Crystal  Space group  System  Method  Remark  Result
Ta2CSeTe  -  two-dimensional structure, bilayer, parallel stacking, Te over C  OFR2  doubtful  workfunction 4.96 eV
Hf2CdC  Cmcm  -  DFT-PBEsol  -  formation enthalpy -0.64 eV/atom
D022 TiAl3  #139  -  DFT-PBEsol  -  V/N 15.6 Å3/atom
PtSn4-type IrSn4  -  -  WC  doubtful: it includes the strain energy of another functional's geometry  formation enthalpy -0.24 eV/atom
InSeS  C2/m  -  LAK  -  calculated band gap 1.24 eV
Y2FeAg  #123  -  PET-OMat-S (machine-learned potential)  -  V/N 21.3 Å3/atom
NbSe2  #166  -  rev-vdW-DF2  -  average DOS within approximately ±0.4 eV of the Fermi level 0.540 states/eV per atom
ordered MnCoPtAl0.5Ga0.5  #115  superlattice with 1/1 periodicity  DFT (r2SCAN)  doubtful: it includes the strain energy of another functional's geometry  formation enthalpy -0.64 eV/atom
ordered InSe0.5S0.5  #10  superlattice with 1/1 periodicity  DFT (r2SCAN)  -  formation enthalpy -0.67 eV/atom
CaRhO  #131  -  SevenNet-l3i5 (machine-learned potential)  -  formation enthalpy -1.13 eV/atom
CaIrPtSi2  P4/nmm  -  SevenNet-0 (machine-learned potential)  -  V/N 17.3 Å3/atom
CaMgZn2O2S2  #156  superlattice with 1/1 periodicity  DFT-PBEsol  -  formation enthalpy -1.72 eV/atom